Task: estimate the WC result for Al6AsN4P (space group P3m1).
Answer: average DOS within approximately ±0.4 eV of the Fermi level 0.117 states/eV per atom